[GGA-PBEsol] Li2RhAl (F-43m) (remark: not checked against measurements): combined area of the spin-up and spin-down Fermi surfaces = 32.2 Å⁻², vF (Fermi-surface average) = 8.39 ×10⁵ m/s, N(EF) = 0.318 states/(eV atom)
[LDA on r2SCAN+rVV10 geometries] 180° DW on (010) in o-HfO2 (Pca21), with the tetragonal pattern reversed and the polar layers in register, which is locally Pbca, strained across the polar axis by 0% along a and +3% along b (remark: not checked against measurements): DW energy = -14 mJ/m², barrier for rigid one-step wall motion, O staying in its cation tetrahedron = 584.7 mJ/m²
[ωB97M-V/C-PCM//B3LYP-D4] cleavage of the Si(OH)-Si bond beneath the dimer of the H-capped Si9 cage model of Si(100) by HF2⁻ in water, explicit solvation by 3 further H2O, 1 mol dm⁻³ etchant, by an associative mechanism (remark: this method missed its lab check): effective activation Gibbs energy at 25 °C (maximum rise above the lowest preceding minimum, reactants included) = 57.0 kJ mol⁻¹, log₁₀(k_TST/s⁻¹) per bond (25 °C, [etchant] = 1 M) = 2.8
[HSE06 on r2SCAN geometries] non-crystalline In-Ga oxide of metal composition In:Ga = 1:1, O atom (bonded to 2 In and 1 Ga; 3.43 Å from the defect) at interstitial H (charge +1; as a hydroxyl; nearest metals In at 2.7 Å, In at 2.7 Å, In at 2.9 Å, Ga at 2.9 Å and In at 3.0 Å) (remark: such values missed their lab check; a learned potential made the glass): C_Q (e²qQ/h) of ¹⁷O = 4.82 MHz
[DD-PBE0] F-doped amorphous In-Ga-O (one F_O, In:Ga = 1:5), site: O, original coordination: 3 Ga (1.83, 1.95, 1.95 Å), Fermi level: CBM, reference states: ½F2 and ½O2 (remark: a learned potential made the glass; not checked against measurements; one site in one model): E_f (q = +1) = -0.07 eV, E_f (q = -1) = 0.30 eV
[r²SCAN] RhSi (Pnma), interstitial B, under 1 bar each of B2H6 and H2, if no compound forms (remark: not checked against measurements; beyond the dilute limit, so only a formal value): common logarithm of the equilibrium B-to-host atom ratio in solid solution at 800 °C = -1.0
[B2GP-PLYP-D3(BJ)//ωB97X-D3(BJ)] ZnI⁻ + H dissociation channel of electron attachment to an isolated ZnHI molecule (remark: not checked against measurements): reaction threshold energy from thermochemistry at 0 K = 0.86 eV
[a mean-field microkinetic model on optB88-vdW//rev-vdW-DF2 (worse than guessing on published processes)] thermal ALD of RhAl on Al/Rh-terminated RhAl(110) from Rh(Me-amd)(CO)2, then AlCl3, then H2, doses: 10 Pa for 2 s then 100 Pa for 10 s then 100 Pa for 10 s, with 5 s purges, Me-amd: N,N'-dimethylacetamidinate (remark: this model missed its lab check; growth from the precursor alone may be false; the precursor already loosens a ligand as it lands; the model has no sink for the precursor's carbon, so any that stays limits growth; unlimited, CVD-like growth from an endless supply of gas, off the film's composition, with solid C favoured): net Al loading per cycle at T = 100 °C = 0.00 atoms/nm², net Rh loading per cycle at T = 100 °C = 4.5 atoms/nm², net Al loading per cycle at T = 200 °C = 0.20 atoms/nm², net Rh loading per cycle at T = 200 °C = 340 atoms/nm², net Al loading per cycle at T = 300 °C = 1.3 atoms/nm², net Rh loading per cycle at T = 300 °C = 8900 atoms/nm²